| Compound | Space group | Functional | Result |
|---|---|---|---|
| NaFeS2 | C2/m | r2SCAN+rVV10 | average Bader volume of Na 10.2 Å^3; average Bader volume of Fe 11.4 Å^3; average Bader volume of S 33.0 Å^3 |
| LaZr2Zn | P4mm | r²SCAN | elastic modulus c11 96.6 GPa; elastic modulus c12 26.6 GPa; elastic modulus c13 57.8 GPa; elastic modulus c33 86.4 GPa; elastic modulus c44 36.5 GPa; elastic modulus c66 38.5 GPa |
| NiCo | #12 | r²SCAN | plasma energy 6.95 eV; rms Fermi velocity ⟨v_F²⟩^(1/2) 4.84 ×10⁵ m/s; ρ0λ product 6.72 ×10⁻¹⁶ Ω m²; minimum plasma energy ħω_p 6.52 eV; largest principal plasma frequency 7.45 eV; ρλ along the most favorable axis 5.44 ×10⁻¹⁶ Ω m² |
| SrCuTe₂O₆ | #15 | r2SCAN+U | energy above the ground-state hull 50 meV/atom; mass density 5.03 g/cm^3; heat of formation with spin-orbit effects included -1.588 eV per atom |
| PdMnTe₆ | #148 | r2SCAN+rVV10 | volume 26 Å3/atom |
| KSbP₂Se₆ | #4 | r2SCAN+rVV10 | nearest-neighbour P–Se distance 2.13 Å; nearest-neighbour Sb–Se distance 2.67 Å; nearest-neighbour K–Se distance 3.34 Å |
| AgBiMgTe3 | P21/m | r2SCAN+rVV10 | electronic density of states N(EF) with SO coupling 0.06 per eV per atom |
| Ga₂CaSe₂S₂ | #66 | r²SCAN | n(Ga 4s) per atom summed over filled states 1.0; normalized first moment of the occupied Ga 4s projected density of states about the VBM -6.95 eV; n(Ga 4p) per atom summed over filled states 1.7; n(Se 4p) per atom summed over filled states 4.7; normalized first moment of the occupied Se 4p projected density of states about the VBM -1.97 eV; n(S 3p) per atom summed over filled states 4.8 |
| AlRhNb₆ | #200 | r²SCAN | imaginary dielectric function ε2 (interband only) at 3 eV 17; imaginary dielectric function ε2 (interband only) at 5 eV 11 |
| Zn₂CaBa | #123 | r²SCAN | imaginary dielectric function ε2 (interband only) at 3 eV 5.5; imaginary dielectric function ε2 (interband only) at 5 eV 2.6 |
| CoMgBiO₅ | #14 | r2SCAN+U | mean net atomic charge of Bi from Bader analysis 2.55 e; mean net atomic charge of Mg from Bader analysis 1.77 e; mean net atomic charge of Co from Bader analysis 1.70 e; mean net atomic charge of O from Bader analysis -1.20 e |
| Ni₈Ca₃Sr | #160 | r²SCAN | plasma energy 2.98 eV; rms Fermi velocity ⟨v_F²⟩^(1/2) 2.62 ×10⁵ m/s; ρ0λ product 16.0 ×10⁻¹⁶ Ω m²; minimum plasma energy ħω_p 2.94 eV; largest principal plasma frequency 3.01 eV; ρλ along the most favorable axis 15.8 ×10⁻¹⁶ Ω m² |